Calculated properties

N on O's site in amorphous In-Ga oxide (In:Ga = 1:2) (at an O site originally bonded to Ga at 1.84 Å, Ga at 1.88 Å, In at 2.17 Å) was studied in DD-PBE0 (remark: a learned potential made the glass; not checked against measurements, and a related check on crystals missed; a single hole may be bound too weakly; one site in one model), where its transition level below conduction band (0/-1) equals 1.31 eV and its transition level above valence band (0/-1) equals 2.48 eV.
a GeO2 film on Ge(111) (interface index 2) was studied in HSE (remark: one small model of the interface; this method missed its lab check), where its valence band offset (VBM of Ge less that of amorphous GeO2) equals 3.52 eV and its conduction band offset (CBM of amorphous GeO2 less that of Ge) equals 1.00 eV.
Within r²SCAN, a C–Si defect pair (C(O)–Si(Hf)) in ordered Hf0.5Zr0.5O2 (Pc) (ordered alloy, ground-state structure in each charge state) (remark: not checked against measurements) is found to have a lowest principal value of the elastic dipole (positive if it expands the crystal) (charge +2, Fermi level at the valence band top) of -11.4 eV, a middle principal value of the elastic dipole (positive if it expands the crystal) (charge +2, Fermi level at the valence band top) of -0.6 eV and a highest principal value of the elastic dipole (positive if it expands the crystal) (charge +2, Fermi level at the valence band top) of 2.8 eV.
The reaction OH(surface) + 1/2 F2(g) → F(surface) + 1/2 O2(g) + 1/2 H2(g) on hydroxylated monoclinic ZrO2(-111), with 4.5 bridging OH per nm², after replacing 3.0 OH per nm² by F (1.33 nm² surface cell) was studied in HSE06//r2SCAN+rVV10 (remark: not checked against measurements), where its mean reaction energy (from zero up to this coverage) equals -0.83 eV.
An O atom (bonded to 1 In, 1 Ga and 1 Zn; 3.65 Å from the defect) at interstitial H (charge -1; as a hydroxyl; nearest metals Ga at 2.5 Å, Ga at 2.7 Å, In at 2.7 Å, Zn at 2.7 Å and Ga at 2.8 Å) in InGaZnO4 in the amorphous phase was studied in r²SCAN (remark: not checked against measurements; a learned potential made the glass; it may ionize in a larger cell; metals trap two of the electrons, and in HSE06 such forms are almost never as stable as charge +1; includes a lasting rearrangement of the glass; without the cell's charged background, about 0.2 eV higher per unit of positive charge; with the core hole its sign may differ), where its initial-state O 1s binding-energy shift (relative to its element's mean in the defect-free film) equals -0.04 eV and its initial-state O 1s binding-energy shift (relative to the same atom without the defect) equals 0.18 eV.
Within optB88-vdW//r2SCAN+rVV10, the reaction Si-H* + SiHCl3 → Si-Cl* + SiH2Cl2 on dimerized Si(100)-(2×1) surface saturated with one H atom per dimer atom (1.18 nm² supercell) (remark: not checked against measurements) is found to have a reaction energy (from the separated reactants to the adsorbed products) of -0.38 eV, a reaction energy (from the separated reactants to the separated products) of -0.06 eV and a desorption energy of the gaseous product of 0.32 eV.
Within transition-state theory on r2SCAN+rVV10, tricarbonyl(trimethylenemethane)ruthenium adsorbed on a full inhibitor layer of butylphosphonic acid (bound by BuPO3H2 → PC4H10O3* + H*; 3.8 per nm²) on bare C54-TiSi2(001) (1.57 nm² cell, gas at 10 Pa) (remark: not checked against measurements; the slab has a lower form; with estimated vibrations) is found to have a log10 of the equilibrium fractional coverage by the intact molecule, ignoring reactions (250 °C) of -7.5.
Within transition-state theory on r2SCAN+rVV10, the reaction O-H* + SiMe2(nOct)(NMe2) → O-SiMe2(nOct)* + HNMe2 (SiMe2(nOct)(NMe2) = (dimethylamino)dimethyl(octyl)silane) on methylated a-SiO2 representing SiOCH, with surface densities of 2.8 nm⁻² for Si-CH3 and 1.4 nm⁻² for OH (cell footprint 2.90 nm², gas pressure set to 10 Pa) (remark: this method missed its lab check on sticking probabilities; one patch of a glass that a learned potential made; the slab may have a lower form) is found to have a log10 of the net rate per site in s⁻¹, ignoring competing reactions (150 °C) of -1.4, a log10 of the net rate per site in s⁻¹, ignoring competing reactions (250 °C) of -2.2, a log10 of the net rate per site in s⁻¹, ignoring competing reactions (350 °C) of -2.7 and a log10 of the net rate per site in s⁻¹, ignoring competing reactions (450 °C) of -3.0.
Within harmonic transition-state theory on optB88-vdW//rev-vdW-DF2, the reaction CH3O* → CH3* + O* on Ni-terminated δ-Ni2Si(100) (axes b < a < c) (remark: the same calculation in rev-vdW-DF2 missed its lab check on barriers) is found to have a log10 of the forward rate constant in s⁻¹ (200 °C) of -1.3, a log10 of the forward rate constant in s⁻¹ (300 °C) of 1.2, a log10 of the forward rate constant in s⁻¹ (400 °C) of 3.0 and a log10 of the backward rate constant in s⁻¹ (300 °C, per site at unit coverages) of -1.5.
Within r2SCAN-D4/SMD//B3LYP-D4, the reaction HF + SiF(CH2SiH3)3 → SiH3(CH3) + SiF2(CH2SiH3)2 in aqueous solution (purely implicit solvation in pure water, undissociated molecules at 1 M) (remark: checked against only a few measurements; the continuum hydrates HF too weakly) is found to have a Gibbs energy of reaction at 25 °C of -137.6 kJ/mol.
Within PBEsol on HSE06 geometries, a vacancy of Ga next to a vacancy of P in zinc-blende GaP (F-43m) (charge +1, spin 1/2, about Cs symmetry, nucleus: P with 3 Ga at 2.31 to 2.34 Å, 3.6 Å from the atom with the most spin, mean of 2 alike) (remark: the isotropic part lacks core polarization; in a test radical the isotropic part was over 25% off the all-electron value) is found to have an isotropic ³¹P hyperfine coupling a of 115 MHz and an axial ³¹P hyperfine coupling b (A∥ = a + 2b) of 21.1 MHz.
Within r2SCAN with HSE06 band edges, Ti on the Be site in wurtzite beryllia (optimal growth conditions for doping, Ti at -0.35 eV and Be at -0.67 eV on a chemical-potential scale where the pure elements are 0) (remark: not checked against measurements) is found to have a formation energy with Fermi level at valence band top (charge +2) of -5.27 eV, a formation energy with Fermi level at valence band top (charge +1) of -1.57 eV, a formation energy with Fermi level at valence band top (charge 0) of 3.99 eV, a formation energy with Fermi level at valence band top (charge -1) of 12.22 eV, a formation energy with Fermi level at valence band top (charge -2) of 21.25 eV and a formation energy with Fermi level in mid gap of 3.21 eV.